DFT results

## orthorhombic Hg3ZnS2Te2 in Pmm2, No. 25, +2.4% biaxial strain in the (001) plane
r2SCAN meta-GGA results
unit-cell parameter a: 4.410 Å
unit cell dimension b: 4.473 Å
lattice constant c: 11.79 Å
D_calc: 7.042 g/cm^3
nearest-neighbor distance averaged over all atoms: 2.626 Å
minimum first-shell coordination distance d_min of S: 2.456 Å

## NiAuBi3 in P21/m
r2SCAN meta-GGA results
unit-cell parameter a: 7.759 Å
unit cell dimension b: 4.069 Å
lattice constant c: 8.000 Å
D_calc: 11.72 g/cm^3
nearest-neighbor distance averaged over all atoms: 2.740 Å
conventional-cell β: 98.20 deg